{"compound": "Mg2CdZnO4", "space_group": "C2/m", "system": "-2% biaxial strain in the (100) plane", "method": "r2SCAN", "E_strained − E_unstrained [meV atom⁻¹]": 8.611, "average in-plane normal stress (+ tensile, − compressive) [GPa]": -6.756}
{"compound": "Ge₃Si₇", "space_group": "No. 44", "system": "ε_biax = +3% in the (001) plane, all other strains zero", "method": "Tersoff (force field)", "E_strained − E_unstrained [meV atom⁻¹]": 22.66, "average in-plane normal stress (+ tensile, − compressive) [GPa]": 5.466}
{"compound": "Pb2GeS3", "space_group": "P-3m1", "system": "+2.4% biaxial strain in the (0001) plane, other dimensions held", "method": "PBEsol", "E_strained − E_unstrained [meV atom⁻¹]": 10.77, "average in-plane normal stress (+ tensile, − compressive) [GPa]": 2.988}
{"compound": "SnSi₂O₆", "space_group": "No. 5", "system": "uniaxial [001] strain of +2%", "method": "PBEsol", "E_strained − E_unstrained [meV atom⁻¹]": 0.865, "tension-positive uniaxial stress [GPa]": 1.204}